Calculated properties

At the r²SCAN+rVV10 level, an antiparallel bilayer of H-WTe2 on SnS2 sliding from AbC AcA to AbC BaB stacking (sites lettered from the bottom, anions in capitals, strained to a common lattice) (remark: not checked against measurements; rough, as the gap is nearly or fully closed) shows a peak interlayer shear stress (out of AbC AcA stacking) of 544 MPa.
According to r²SCAN+rVV10, a bilayer of GaSe-type GaInS2 (S-Ga-In-S from the bottom) on GaSe-type GaInS2 (S-In-Ga-S from the bottom) sliding from AbbA BccB to AbbA CaaC stacking (stacking notation starts at the bottom, capitals mark anions) (remark: not checked against measurements; the shear stress is rough) has a maximum interlayer shear stress of 341 MPa.
According to r²SCAN+rVV10, a bilayer of BiTeCl (Te-Bi-Cl from the bottom) on BiTeCl (Cl-Bi-Te from the bottom) sliding from AcB CbA to AcB AcB stacking (sites lettered from the bottom, anions in capitals) (remark: not checked against measurements) has a peak interlayer shear stress (out of AcB AcB stacking) of 318 MPa.
According to LDA, a bilayer of boron phosphide on MoSSe (Se-Mo-S from the bottom) sliding from AbA Ba to AbA Cb stacking (sites lettered from the bottom, anions in capitals, strained to a common lattice) (remark: not checked against measurements) has a peak interlayer shear stress (out of AbA Cb stacking) of 679 MPa.
According to LDA, a bilayer of GaSe-type Ga2SSe (S-Ga-Ga-Se from the bottom) on SnS2 sliding from AbC AccA to AbC BaaB stacking (atomic planes listed from the bottom, A/B/C for anions, layers strained to share one in-plane unit cell) (remark: not checked against measurements) has a theoretical interfacial shear strength for sliding out of AbC AccA stacking of 351 MPa.
According to LDA, a bilayer of PtSSe (Se-Pt-S from the bottom) on H-MoTe2 sliding from AbA BcA to AbA CaB stacking (sites lettered from the bottom, anions in capitals, strained to a common lattice) (remark: not checked against measurements) has a peak interlayer shear stress (out of AbA BcA stacking) of 687 MPa.
At the LDA level, PtSSe over HfS2 (Se, Pt and S planes from the bottom up) under AbC AcB-to-AbC BaC sliding (atomic planes listed from the bottom, A/B/C for anions, layers strained to share one in-plane unit cell) (remark: not checked against measurements) shows a maximum restoring shear stress for interlayer sliding away from AbC AcB stacking of 470 MPa.